First-principles data

compound	space group	case	functional	remark	E<sub>form</sub> [eV]
Zn<sub>2</sub>SSe	R3m	neutral S vacancy, pure-element reservoirs, 28-atom supercell	RPBE	doubtful: it includes the strain energy of another functional's geometry	2.95
GaSnTe2	P4/mmm	neutral Sn vacancy, 32-atom cell, from the pure elements	r2SCAN meta-GGA	doubtful	0.36